Computed values

| formula | symmetry | theory | result |
|---|---|---|---|
| WMo2Te2Se2S2 | No. 156 | r2SCAN+rVV10 | computed band gap with SOC 0.00 eV |
| Ca2Ir4InSn3 | P-4m2 | DFT-r2SCAN | plasma frequency ωp 3.60 eV; √⟨v_F²⟩ 4.96 ×10⁵ m/s; product of electrical resistivity ρ and carrier mean free path λ 20.0 ×10⁻¹⁶ Ω m²; lowest free-carrier plasma energy 2.79 eV; plasma frequency along the direction where it is highest 3.95 eV; ρλ product along the best axis 16.8 ×10⁻¹⁶ Ω m² |
| C20H14N2 | P21 | r2SCAN+rVV10 | dNN(C–H) 1.08 Å; dNN(C–N) 1.33 Å; C–C nearest-neighbor distance 1.37 Å |
| Cs3PbF6 | No. 14 | DFT-r2SCAN | fluorine 2p occupation number per atom 5.7; occupied F 2p band center relative to the valence band maximum -3.39 eV |